First-principles data

Mg5Rh4Ga2 (P-1) by DFT (r2SCAN) → Rh 4d partial density of states at the Fermi level per eV per Rh atom 0.25, Ga 4s partial density of states at the Fermi level per eV per Ga atom 0.027, Ga 4p partial density of states at the Fermi level per eV per Ga atom 0.29
orthorhombic IrZrGe (Pnma) by DFT (r2SCAN) → ε_1 at 633 nm 7.0, imaginary part of the dielectric constant at a wavelength of 633 nm 22
monoclinic Mo2Ba2N5 (C2/m) by DFT (r2SCAN) → Ba 5d partial density of states at the Fermi level per eV per Ba atom 0.019, Mo 4d partial density of states at the Fermi level per eV per Mo atom 0.36, N 2p partial density of states at the Fermi level per eV per N atom 0.045
ScFeRuP2 (I-4m2) by DFT (r2SCAN) → average volume per atom 14 Å^3/atom
monoclinic Ir3RhNi2 (C2/c) by hybrid DFT (HSE06) → computed energy band gap 0.0 eV
rhombohedral TaScBa2Se6 (R-3m) by r2SCAN+rVV10 → Ba 5d partial density of states at the Fermi level per eV per Ba atom 0.002, Sc 3d partial density of states at the Fermi level per eV per Sc atom 0.014, Ta 5d partial density of states at the Fermi level per eV per Ta atom 0.026, Se 4p partial density of states at the Fermi level per eV per Se atom 0.022
T2 phase W5SiB2 by DFT (r2SCAN) → mean net atomic charge of W from Bader analysis 0.55 e, mean net atomic charge of Si from Bader analysis -0.73 e, mean net atomic charge of B from Bader analysis -1.01 e
orthorhombic Fe6MnTi5 (Immm) by DFT (r2SCAN) → Ti 3d partial density of states at the Fermi level per eV per Ti atom 0.42, Mn 3d partial density of states at the Fermi level per eV per Mn atom 0.89, Fe 3d partial density of states at the Fermi level per eV per Fe atom 0.94
orthorhombic TaHfMg (Cmme) by DFT (r2SCAN) → computed energy band gap 0.0 eV
tetragonal V2O5P by r2SCAN+U → mean net atomic charge of V from Bader analysis 1.79 e, mean net atomic charge of P from Bader analysis 3.91 e, mean net atomic charge of O from Bader analysis -1.50 e
L12 Ni3Mn (Pm-3m) by DFT (r2SCAN) → logarithmic volume derivative of the magnetic moment 0.52, hydrostatic bulk modulus 189 GPa
Ba3Pd2Ga2 (Immm) by DFT (r2SCAN) → worst-axis resistivity scaling figure of merit ρ_0 × λ 50.7 ×10⁻¹⁶ Ω m²